DFT results

DD-r²SCAN gives a vacant In site (Va<sub>In</sub>) in cubic In<sub>2</sub>O<sub>3</sub> (In site with 6 O ligands, mean bond length 2.19 Å, net spin moment 1 μB when the charge is 0 and 0 μB when it is -1) (remark: one charge is never the lowest (negative U); the host also self-traps holes; such barriers missed their lab check, and real ones can be far lower) a Marcus hole-capture barrier, q = -1 of 0.19 eV.